Formula; System; Method; Remark; Result
polar orthorhombic (Pca21) ZrO2 with Y on 12.5% of the cation sites, Ti on 6.25% of the cation sites and compensating vacancies on 3.12% of the O sites; stress-free, one quasi-random Zr26Y4Ti2O62 cell; PBEsol; "not checked against measurements; the polar phase is strongly distorted"; "Hill bulk modulus 199 GPa; Hill shear modulus 84 GPa"
gaseous FeOF2; name: difluorooxoiron; ωB97M-V//ωB97X-D3(BJ); "a ground state's spin is unsure; spin-contaminated"; change in the cation's energy on relaxing from the neutral's geometry -0.20 eV
reaction SiIOH* → SiOH* + I* on tetragonal MoSi2(112); -; non-spin-polarized r2SCAN+rVV10//rev-vdW-DF2 in VASP; "the same calculation in rev-vdW-DF2 missed its lab check; these minima needn't be the lowest"; "forward barrier from the local minimum just before the transition state 0.100 eV; reverse barrier from the local minimum just after the transition state 0.526 eV"
bare Ru(0001) versus methylated amorphous SiO2 (a model of SiOCH), with 2.8 Si-CH3 and 1.4 OH per nm²; "initial uptake of (1-ethyl-1,4-cyclohexadiene)(ethylbenzene)ruthenium after the inhibitor acetic acid (100 Pa; a full layer wherever it stays), precursor at 10 Pa"; transition-state theory on optB88-vdW//r2SCAN+rVV10 (no better than guessing on published processes); "r2SCAN+rVV10 missed its lab check on sticking probabilities; first steps on ideal surfaces, not a film's selectivity; one patch of a glass that a learned potential made; the limits are for a further step that takes 1 s or no time; the slab may have a lower form; this approach missed its lab check on selectivity; uptake on Ru(0001) is rough; uptake on SiOCH may be too low"; "lower limit of log10 of the uptake rate on Ru(0001) over that on SiOCH (150 °C) -18.6; lower limit of log10 of the uptake rate on Ru(0001) over that on SiOCH (250 °C) -14.6; lower limit of log10 of the uptake rate on Ru(0001) over that on SiOCH (350 °C) -11.8; upper limit of log10 of the uptake rate on Ru(0001) over that on SiOCH (150 °C) -15.4; upper limit of log10 of the uptake rate on Ru(0001) over that on SiOCH (250 °C) -9.4; upper limit of log10 of the uptake rate on Ru(0001) over that on SiOCH (350 °C) -5.4"
Ti-doped InGaZnO4 (R3m, 11.1% of Ga sites substituted, 1.4×10²¹ cm⁻³); periodically doped crystal, Ga and Zn segregated by layer, neutral dopants, cell held at the pristine r2SCAN size and shape, no spin-orbit interaction; r2SCAN; the same calculation in HSE06 missed its lab check; calculated change in the band gap on doping (between the host-like band edges) 0.146 eV
amorphous In2O3; O atom (neighbours In at 2.02 Å (which has 5 O), In at 2.15 Å (6 O), In at 2.17 Å (5 O)), melt-quench model no. 2, without defects, 1 eV smearing, energy calibration from the experimental ZnO peak position; LAK with a full core hole on r2SCAN geometries; "such values missed their lab check; a learned potential made the glass"; "onset of the O K-edge absorption (where the cross-section reaches 0.25 Mb) 531.15 eV; centroid of the O K-edge absorption (over 528 to 548 eV) 538.10 eV; peak energy of the O K-edge absorption (1st of 3 peaks) 533.3 eV; peak energy of the O K-edge absorption (2nd of 3 peaks) 537.4 eV; peak energy of the O K-edge absorption (3rd of 3 peaks) 539.8 eV"
H-covered GaP(001)-2×2; "reaction Ga(CH3)3(g) + H* → Ga(CH3)2* + CH4(g) (exchange with a surface group; the molecule's C atom bonds to the surface group's H atom, and the rest of the molecule stays on the surface) at a surface P atom, one H per dimer, 1.18 nm² cell"; r2SCAN+rVV10; -; "C-H distance at the transition state (a bond that the reaction forms) 1.45 Å; Ga-C distance at the transition state (a bond that the reaction breaks) 2.19 Å; P-H distance at the transition state (a bond that the reaction breaks) 1.72 Å; lower bound on the transition state's imaginary frequency 1082 cm-1"
single K atom on freestanding graphene with a H-terminated four-atom hole (one C and its three neighbours), one H on each of 6 rim atoms; -; RPBE on r2SCAN+rVV10 geometries; the same calculation in r2SCAN+rVV10 missed its lab check; "binding energy (at its deepest site, against the free atom, positive if bound) 1.46 eV; energy relative to the free atom (at the transition state for passing through) -0.01 eV; energy relative to an adatom on the pristine sheet (at its deepest site) -0.57 eV; energy relative to an adatom on the pristine sheet (at the transition state for passing through) 0.87 eV"